First-principles data

Formula & Space group & Method & Remark & Net magnetic moment [μB/atom] \\
\hline
HgAl₂GeSb₄ & I-4 & DFT (r2SCAN) & - & 0.0 \\
TlCuO & P2₁/c & r²SCAN+U & - & 0.0 \\
MgZrIrGa & P-3 & DFT (r2SCAN) & - & 0.0 \\
K₂MgSb & P4/nmm & DFT (r2SCAN) & the magnetic order is undecided & 0.1 \\